Pt3Ru/Ir/Ru(0001) at +2% strain was studied in PBE, where its lowest energy of exchange with the subsurface layer equals -0.22 eV, its OH scaling-relation residual equals -0.17 eV, its overpotential for the oxygen reduction reaction equals 1.39 V and its hydrogen evolution overpotential equals 0.25 V.

orthorhombic GaOCl in #29 was studied in GLLB-SC, where its calculated GLLB-SC direct–fundamental gap difference equals 0.00 eV.

Within DFT (PBE), Zr3In in Pm-3m is found to have a calculated band gap of 0.0 eV.

tetragonal LiSrSF(102) in #129 was studied in DFT (r2SCAN), where its ionization energy equals 4.6 eV.

cubic Li₃TaTe₄ in #215 (start: r²SCAN) was studied in GW (G0W0@r2SCAN), where its calculated band gap equals 3.2 eV.

Within r2SCAN+U, scaled to measurement, double perovskite Ca₂MgTeO₆ is found to have a Mn²⁺ luminescence energy from r2SCAN+U of 1.90 eV.

hexagonal GdRu₃Si₂ in #191 was studied in DFT (r2SCAN), where its D_calc equals 8.88 g cm⁻³, its decomposition energy (negative if stable) equals 104 meV atom⁻¹, its cohesive energy (E_coh) equals 6.06 eV atom⁻¹ and its DOS at E_F equals 0.58 per eV per atom.

orthorhombic Cs₂YbI₂Br₂(201) in #65 was studied in r2SCAN+rVV10, where its surface energy γ equals 0.2 J/m².